We ran PBE+D3(BJ) on hexagonal WSSe in P-6m2 ((0001) plane strained biaxially by +2%, remaining dimensions unchanged) and found that its mean nearest-neighbor separation is 2.485 Å, its shortest center-to-vertex distance in the Se coordination polyhedron is 2.534 Å and its distance from Se to its farthest first-shell neighbor is 2.534 Å. When monoclinic ordered Sc$_{0.6}$Al$_{0.4}$N in C2/m ((100) plane strained biaxially by -4.5%, remaining dimensions unchanged) is calculated with PBEsol, the mean nearest-neighbor separation is 2.053 Å, the shortest center-to-vertex distance in the Al coordination polyhedron is 2.007 Å and the distance from Al to its farthest first-shell neighbor is 2.099 Å.